DFT results

| Compound | Space group | Case | Functional | Remark | m_h* (harmonic average over directions) [m0] |
|---|---|---|---|---|---|
| triclinic C4H10Se | P1 | - | HSE06+D3(BJ) | doubtful | 4.634 |
| Ba6MoWO12 | R-3 | -2% biaxial strain in the (10-10) plane | DFT-PBEsol | doubtful | 3.470 |
| Li4SrAs2 | R-3m | - | WC | - | 0.338 |
| trigonal InSeCl | P3m1 | - | WC | doubtful | 0.462 |